Simulation summary

At the r2SCAN+rVV10 level, tetragonal AgAu2SiTe4 (I-42m, No. 121) shows an E_form of 0.0 eV per atom.
At the DFT-r2SCAN level, monoclinic GaZn2Zr2 (C2/m, No. 12) shows an electric field gradient Vzz at Ga of 5.03 ×10²¹ V/m², a ηQ(Ga) of 0.34, a magnitude of e²qQ/h at the Ga site of 20.8 MHz and a highest pure quadrupole resonance frequency of gallium of 10.6 MHz.
According to r2SCAN+U+rVV10, MgCo2Cl6 (C2/m) has a computed Eg of 3.4 eV.
At the DFT-r2SCAN level, monoclinic Ag2Au2Mg (C2/m, No. 12) shows an imaginary part of the interband dielectric function at 0.5 eV of 32, an imaginary part of the interband dielectric function at 0.75 eV of 26, an imaginary part of the interband dielectric function at 1 eV of 29, an imaginary part of the interband dielectric function at 1.25 eV of 15, an imaginary part of the interband dielectric function at 1.5 eV of 11 and an imaginary part of the interband dielectric function at 2 eV of 4.7.
At the DFT-r2SCAN level, Ta3VMo8 (Immm) shows a ρλ product along the least favorable axis of 10.6 ×10⁻¹⁶ Ω m².
According to r2SCAN+rVV10, monoclinic C2H8AsNO6 (P21/c, No. 14) has an energy above the hull (EAH) of 103 meV/atom, a cohesive energy of 4.16 eV per atom and a density ρ of 2.28 g/cm3.
According to r2SCAN+rVV10, monoclinic AgBa2Sb2 (C2/m, No. 12) has a 450 nm reflectance of 43 %, a 550 nm reflectance of 41 %, a 633 nm reflectance of 43 % and a 650 nm reflectance of 42 %.
At the r2SCAN+rVV10 level, triclinic C13H20Br2O5 (P1, No. 1) shows a bulk modulus B0 of 12 GPa.